Computed values

- aniline adsorbed on bare WC(0001), ending in W, non-dissociative adsorption, θ = 1.14 nm⁻²: vdW-DF2 shortest interfacial C-W bond, adsorbate C to substrate W 2.35 Å
- Zn(C2H5)2Cl adsorbate on W(110): rev-vdW-DF2 (remark: a bond is so stretched that an adsorbate may be little more than its pieces; some starts fell apart, so it may be short-lived) nearest-neighbour C_ads–W_surf distance 2.25 Å, nearest-neighbour Cl_ads–W_surf distance 2.57 Å, Zn–C bond length in the adsorbate 1.95 Å, C–C bond length in the adsorbate 1.53 Å, Zn–Cl bond length in the adsorbate 2.27 Å